DFT results

formula, space group, system, theory, remark, result
wurtzite AlN, P63mc, "point defect Ru(Al), charge -1, spin 1, about C3v symmetry, nucleus: N with 4 Al at 1.86 to 1.89 Å, 4.8 Å from the atom with the most spin, mean of 6 alike", HSE, the ground state is unsure, ¹⁴N Fermi contact hyperfine constant 1.18 MHz; ¹⁴N anisotropic hyperfine constant b (A∥ = a + 2b) 0.19 MHz; ¹⁴N nuclear quadrupole coupling constant -0.42 MHz; ηQ 0.05; Voronoi spin population of the atom 0.006 electrons; integrated s spin density inside the atomic PAW sphere 0.001 electrons
wurtzite GaN, -, "(F(N) + Mn(Ga)) complex, charge +2, spin 2, about Cs symmetry, nucleus: N with 1 Mn at 1.92 Å and 3 Ga at 1.97 to 1.98 Å, 1.92 Å from the atom with the most spin", r2SCAN on HSE06 geometries, in a test radical the isotropic part was over 25% off the all-electron value, ¹⁴N Fermi contact hyperfine constant -1.82 MHz; ¹⁴N anisotropic hyperfine constant b (A∥ = a + 2b) -1.39 MHz
monoclinic HfO2, P21/c, "N on O's site next to Ti on Hf's site, charge 0, spin 1/2, on the O site with 3 Hf at a mean 2.08 Å, about C1 symmetry, nucleus: N with 1 Ti at 1.95 Å and 2 Hf at 2.16 to 2.22 Å, part of the defect and with the most spin", DD-PBE0 on HSE06 geometries, this charge is never the stable one, ¹⁴N Fermi contact hyperfine constant 18.3 MHz; ¹⁴N anisotropic hyperfine constant b (A∥ = a + 2b) 36.1 MHz; ¹⁴N nuclear quadrupole coupling constant 6.05 MHz; Voronoi spin population of the atom 0.844 electrons
theta-Al2O3, -, "(N(O) + V(Al)) complex, charge 0, spin 1, on the Al site with 4 O at a mean 1.77 Å and the O site with 3 Al at a mean 1.83 Å, about Cs symmetry, nucleus: N with 1 O at 1.27 Å and 1 Al at 2.30 Å, part of the defect and with the most spin", DD-PBE0 on HSE06 geometries, -, ¹⁴N Fermi contact hyperfine constant 35.6 MHz; ¹⁴N anisotropic hyperfine constant b (A∥ = a + 2b) -21.3 MHz; ¹⁴N nuclear quadrupole coupling constant 2.11 MHz; Voronoi spin population of the atom 1.434 electrons
beta-Si3N4, -, "point defect Hg(Si), charge -3, spin 1/2, about Cs symmetry, nucleus: N with 3 Si at 1.72 to 1.77 Å, 3.09 Å from the atom with the most spin, mean of 2 alike", r2SCAN on HSE06 geometries, this charge is never the stable one; in a test radical the isotropic part was over 25% off the all-electron value, ¹⁴N Fermi contact hyperfine constant 2.93 MHz; ¹⁴N anisotropic hyperfine constant b (A∥ = a + 2b) 0.93 MHz
c-BN, -, "(C(B) + V(B)) complex, charge +1, spin 3/2, about Cs symmetry, nucleus: N with 3 B at 1.53 Å, with the most spin", r2SCAN on HSE06 geometries, in a test radical the isotropic part was over 25% off the all-electron value, ¹⁴N Fermi contact hyperfine constant 21.3 MHz; ¹⁴N anisotropic hyperfine constant b (A∥ = a + 2b) 11.8 MHz